At the optB88-vdW level, a neutral In vacancy (VIn) (6-fold site) in Zn3In2S6 in P3m1, trigonal (33-atom cell, from the pure elements) (remark: doubtful: it includes the strain energy of another functional's geometry) shows an energy of formation of 4.44 eV.

At the PET-OMAD-S (machine-learned potential) level, a neutral Pt antisite on the Ru site (PtRu) in Ru3Pt in Pm-3m, cubic (32-atom cell, Pt-rich) shows an energy of formation of -0.03 eV.

At the DFT-PBEsol level, a neutral N vacancy (VN) in Ti4C3N in R-3m, rhombohedral (32-atom cell, from the pure elements) shows an energy of formation of 3.00 eV.

According to DFT-PBEsol, a neutral Si antisite on the Sn site (SiSn) (next to 1 Si and 3 Sn) in Sn2GeSi in R3m, rhombohedral (28-atom cell, from the pure elements) (remark: doubtful: it includes the strain energy of another functional's geometry) has an energy of formation of -0.01 eV.

At the DFT (LDA) level, a neutral Mo vacancy in β-MoSi2 in P6222 (27-atom cell, Si-rich) (remark: doubtful: it includes the strain energy of another functional's geometry) shows an energy of formation of 1.82 eV.

At the DFT-PBEsol level, a neutral Ti vacancy (VTi) in pyrochlore lanthanum dititanate (44-atom cell, from the pure elements) shows an energy of formation of 15.90 eV.

At the MACE-MPA-0 (machine-learned potential) level, a neutral Li interstitial in diamond cubic Si in Fd-3m (54-atom cell, from the pure elements) shows an energy of formation of 0.30 eV.

According to DFT-PBE, a neutral Ni antisite on the Ta site (NiTa) in TaNiSi in F-43m, cubic (24-atom cell, from the pure elements) (remark: doubtful: it includes the strain energy of another functional's geometry) has an energy of formation of -0.52 eV.

According to DFT-PBE, a neutral Sb vacancy (VSb) (site 4 of 5) in Ga2Al3Sb5 in Cm, monoclinic (30-atom cell, from the pure elements) (remark: doubtful) has an energy of formation of 3.18 eV.

According to DFT-PBE, a neutral Sn vacancy (VSn) in AgSn2 in Fm-3m, cubic (24-atom cell, Ag-rich) has an energy of formation of 0.39 eV.

According to DFT-r2SCAN, a neutral Sb interstitial (Sb_i) in nisbite (nickel diantimonide) (24-atom cell, Ni-rich) has an energy of formation of 3.02 eV.

At the DFT-PBE level, a neutral Co vacancy (VCo) in FeCoSi4 in R-3m, rhombohedral (24-atom cell, from the pure elements) shows an energy of formation of 2.07 eV.

At the PW91 level, a neutral O vacancy (Vac_O) (2-fold site) in magnesium metavanadate (MgV2O6) in Amm2, orthorhombic (36-atom cell, from the pure elements) (remark: doubtful: it includes the strain energy of another functional's geometry) shows an energy of formation of 4.96 eV.

At the MACE-MPA-0 (machine-learned potential) level, a neutral Zn vacancy (VZn) in Mg3Zn2O5 in R-3m, rhombohedral (40-atom cell, from the pure elements) shows an energy of formation of 2.79 eV.

At the DFT-r2SCAN level, a neutral Al vacancy (VAl) in tetragonal Pt3Al in P4/mbm, tetragonal (32-atom cell, Pt-rich) (remark: doubtful: it includes the strain energy of another functional's geometry) shows an energy of formation of 0.63 eV.

According to DFT-PBE, neutral interstitial O (O_i) in HfZrH4 in Imma, orthorhombic (24-atom cell, from the pure elements) (remark: doubtful: it includes the strain energy of another functional's geometry) has an energy of formation of -2.95 eV.